Computed values

With DFT (PBEsol), we obtain for tetragonal SnCu3Pt4(100) (space group I4/mmm) (10.0 Å film) (remark: doubtful) a density of states N(E) averaged over approximately EF ± 0.2 eV of 0.513 states/eV per atom.